{"formula": "sodium hexafluorotantalate", "sg": "R-3m", "xc": "r2SCAN", "50th-percentile optical transition energy [eV]": 12.19}
{"formula": "PtHfSr2O6", "sg": "Fm-3m", "xc": "PBEsol", "50th-percentile optical transition energy [eV]": 7.032}
{"formula": "KCsSe", "sg": "P4/nmm", "case": "on the lattice of CsTlSe", "xc": "AM05", "50th-percentile optical transition energy [eV]": 5.148}
{"formula": "PtHfSSe3", "sg": "Cm", "xc": "HSE06+BSE", "50th-percentile optical transition energy [eV]": 3.358}
{"formula": "Cu2B2S3Se", "sg": "Pc", "case": "+3% uniaxial strain along [100]", "xc": "mBJ", "50th-percentile optical transition energy [eV]": 6.294}
{"formula": "CdPb3Se4", "sg": "Amm2", "case": "at 4 GPa", "xc": "G0W0+BSE", "50th-percentile optical transition energy [eV]": 2.925}
{"formula": "RbTl2AsF6", "sg": "Fm-3m", "xc": "G0W0+BSE", "50th-percentile optical transition energy [eV]": 7.259}
{"formula": "Bi2Ge2S7", "sg": "C2/m", "xc": "LAK", "50th-percentile optical transition energy [eV]": 4.150}